DFT results

monoclinic HfO2, space group P21/c, with Sr on 6.25% and Nb on 12.5% of cation sites (no applied stress, one SQS realization with cell contents Hf26Nb4Sr2O64) was studied in r2SCAN+rVV10, where its average Born effective charge of Nb equals 6.05 e, its average Born effective charge of Hf equals 5.20 e, its average Born effective charge of Sr equals 2.64 e and its average Born effective charge of O equals -2.57 e.